Within r2SCAN, Hf segregated to the coincidence interface between Mo(110) and body-centered cubic Ta(110) (areal solute density 1/0.63 nm⁻², commensurate 9:8 surface cells, θ = 19.5°, ε(Ta) = 1.1%, 1.1%) (remark: not checked against measurements; an idealized interface, with no sites tried inside the Ta; an atom of the conductor has entered the other material) is found to have a free-surface segregation energy from a substitutional site in bulk Mo (negative if bound) (solute on the Ta fracture surface) of 1.14 eV.